Crystal	Symmetry	Case	Functional	Remark	Result
TiAg3	Fm-3m, cubic	-	DFT-PBEsol	-	density of states N(E) averaged over approximately EF ± 0.4 eV 0.794 states/eV per atom
MgAl2Se4	P-42m, tetragonal	neutral magnesium monovacancy, 28-atom simulation cell, with respect to the elemental phases	SevenNet-0 (machine-learned potential)	-	E_f 3.49 eV
Mg2La3In(1 0 1) slab	P4/mmm, tetragonal	t_film = 14.8 Å	DFT-PBEsol	-	surface energy 0.94 J m⁻²
Cd7HgS6Se2	P3m1, trigonal	-	B3PW91	-	theoretical largest eigenvalue gap in the neighborhood of the Fermi level 1.521 eV; theoretical energy gap between occupied and unoccupied states 1.521 eV
CrCo5As	P4/mmm, tetragonal	rhodium on the cobalt site (12-fold site), 1/20 substitution	DFT-r2SCAN	doubtful	substitution energy -0.37 eV
VW2B2	P4/mbm, tetragonal	neutral hydrogen interstitial defect, 30-site supercell	DFT-HSE06	-	density of states N(E) averaged over approximately EF ± 0.4 eV 0.327 states/eV per atom
IrF4	Fdd2	-	DFT-PBEsol	-	density of states N(E) averaged over approximately EF ± 0.2 eV 0.685 states/eV per atom; spin polarisation near the Fermi level -89.78 %; maximum local spin moment 0.505 Bohr magnetons
YClBr2	C2/m, monoclinic	tellurium on the bromine site, 1/16 substitution	evGW@r2SCAN	doubtful	theoretical largest eigenvalue gap in the neighborhood of the Fermi level 3.634 eV